First-principles data

* SrMo2Si2C (P4/mmm): hybrid DFT (HSE06) formation energy -0.3 eV atom⁻¹
* Mg2ZrO4 (Pbam): r2SCAN+D3(BJ) formation energy -3.2 eV atom⁻¹